{"formula": "AsH₃ on m-HfO₂(1̄11) bearing 2.3 singly coordinated OH, 2.3 bridging OH and 2.3 molecular H₂O per nm²", "case": "not dissociated, surface concentration 0.76E14 cm-2", "xc": "HSE06-D3//r2SCAN+rVV10", "remark": "not checked against measurements", "E_ads (negative for stable adsorption) [eV]": -0.67}
{"formula": "α-cristobalite SiO2(101) with 4.9 single silanols per nm²", "case": "band of the O-H stretch of OH bonded to Hf (the lower in wavenumber of 2 such; one mode per cell) at the reacting site before the step O-HfCl(OH)2* + H2O → O-Hf(OH)3* + HCl (earlier: HfCl4 binds at O-H and loses Cl as HCl, then H2O replaces the grafted group's Cl with OH, releasing HCl (twice)), 1.6 nm² cell", "xc": "rev-vdW-DF2", "average length of the stretching bonds [Å]": 0.973}
{"formula": "monoclinic zirconia", "sg": "P2₁/c", "case": "Al–N defect pair (Al_Zr–N_O), charge -1, spin 1/2, on the O site with 3 Zr at a mean 2.09 Å, about C1 symmetry, nucleus: Zr with 6 O at 2.05 to 2.31 Å and 1 N at 2.22 Å, 2.22 Å from the atom with the most spin", "xc": "DFT-HSE06", "remark": "this charge is never the stable one; the isotropic part lacks core polarization", "Zr-91 spin-dipolar hyperfine constant A_dip (A∥ = A_iso + 2A_dip) [MHz]": -0.61}
{"formula": "amorphous In-Zn oxide (In:Zn = 1:5)", "case": "O atom (bonded to 4 Zn; 3.01 Å from the defect) at interstitial H (charge -1; as H on metal; nearest metals Zn at 1.6 Å, Zn at 1.7 Å, Zn at 2.9 Å, Zn at 3.2 Å and Zn at 3.2 Å)", "xc": "DFT-r2SCAN", "remark": "not checked against measurements; a learned potential made the glass; usually not the lowest form at this charge; includes a lasting rearrangement of the glass; without the cell's charged background, about 0.2 eV higher per unit of positive charge; with the core hole its sign may differ", "initial-state chemical shift of the O 1s binding energy from its mean in the defect-free film [eV]": 0.01, "initial-state O 1s core-level binding energy shift relative to the same atom in the defect-free structure [eV]": 0.18}